Computed values

Ti(C12H23P)2Cl4 crystal (C12H23P: SMILES C1CCC(PC2CCCCC2)CC1), molecular crystal, space group P21/c, 2 formula units per primitive cell | r2SCAN-D4//rev-vdW-DF2 (remark: the same calculation in rev-vdW-DF2 missed its lab check on differences between like compounds) | static sublimation energy (no vibrations): 178.6 kJ/mol | sublimation enthalpy at 298 K (estimated as the static energy minus 2RT): 173.7 kJ/mol | D4 dispersion part of the static sublimation energy: 120.7 kJ/mol
solid Pd(C12H28NP2Te2)2 (C12H28NP2Te2 has SMILES CC(C)P(=[Te])(N=P([Te-])(C(C)C)C(C)C)C(C)C), molecular crystal, space group P-1, 1 formula unit per primitive cell | r2SCAN+rVV10//rev-vdW-DF2 (remark: the same calculation in rev-vdW-DF2 missed its lab check on differences between like compounds) | static sublimation energy (no vibrations): 224.3 kJ/mol | sublimation enthalpy at 298 K (estimated as the static energy minus 2RT): 219.4 kJ/mol
solid W(C5H4tBu)2O, molecular crystal, space group C2/c, 2 formula units per primitive cell, hypothetical packing copied from the Mo analogue | r2SCAN+rVV10//rev-vdW-DF2 (remark: the same calculation in rev-vdW-DF2 missed its lab check on differences between like compounds) | static sublimation energy (no vibrations): 131.6 kJ/mol | sublimation enthalpy at 298 K (estimated as the static energy minus 2RT): 126.6 kJ/mol
process 2 NbOCl3(cr) → Nb2Cl6O2(g), chain structure, space group P-421m, 4 formula units per primitive cell | r2SCAN-D4//rev-vdW-DF2 (remark: the same calculation in rev-vdW-DF2 missed its lab check on differences between like compounds) | static sublimation energy (no vibrations): 172.5 kJ/mol | sublimation enthalpy at 298 K: 168.7 kJ/mol